Computed values

[r2SCAN] amorphous-phase InGaZnO₄, O atom (bonded to 1 In, 2 Ga and 1 Zn; 3.01 Å from the defect) at an O vacancy holding one H (charge -1; as H on metal; the missing O was bonded to 1 In and 3 Zn; nearest metals In at 1.4 Å, Zn at 2.2 Å, Zn at 2.4 Å, Zn at 3.0 Å and In at 3.2 Å) (remark: not checked against measurements; a learned potential made the glass; metals trap two of the electrons, and in HSE06 such forms are almost never as stable as charge +1; includes a lasting rearrangement of the glass; without the cell's charged background, about 0.2 eV higher per unit of positive charge; with the core hole its sign may differ): initial-state O 1s core-level binding energy shift relative to the O average in the defect-free film = 0.32 eV, initial-state O 1s core-level binding energy shift relative to the same atom in the defect-free structure = -0.15 eV
[r2SCAN] amorphous indium gallium zinc oxide with an atomic ratio of In:Ga:Zn = 10:1:1, O atom (bonded to 3 In and 1 Zn; 2.80 Å from the defect) at interstitial H (charge -1; as H on metal; nearest metals Zn at 1.8 Å, In at 2.0 Å, In at 2.1 Å, Zn at 3.2 Å and In at 3.3 Å) (remark: not checked against measurements; a learned potential made the glass; usually not the lowest form at this charge; without the cell's charged background, about 0.2 eV higher per unit of positive charge; with the core hole its sign may differ): initial-state O 1s core-level binding energy shift relative to the O average in the defect-free film = 0.04 eV, initial-state O 1s core-level binding energy shift relative to the same atom in the defect-free structure = 0.10 eV
[r2SCAN] amorphous In-Ga-Zn oxide (In:Ga:Zn = 2:2:1), O atom (bonded to 1 In and 2 Ga; to 2 In and 2 Ga without the defect; 3.77 Å from the defect) at interstitial H (charge +1; as a hydroxyl; nearest metals Ga at 2.3 Å, Zn at 2.6 Å, Ga at 2.9 Å, In at 3.1 Å and Ga at 3.2 Å) (remark: not checked against measurements; a learned potential made the glass; includes a lasting rearrangement of the glass; without the cell's charged background, about 0.2 eV higher per unit of positive charge; with the core hole its sign may differ): initial-state O 1s core-level binding energy shift relative to the O average in the defect-free film = 0.18 eV, initial-state O 1s core-level binding energy shift relative to the same atom in the defect-free structure = -0.19 eV
[r2SCAN] amorphous In-Ga-O with In:Ga = 1:5, O atom (neighbours Ga at 1.89 Å (which has 4 O), Ga at 1.89 Å (4 O), Ga at 1.91 Å (5 O)), defect-free, quenched sample 1 (remark: not checked against measurements; a learned potential made the glass): initial-state O 1s core-level binding energy shift relative to the O average in the defect-free film = 0.21 eV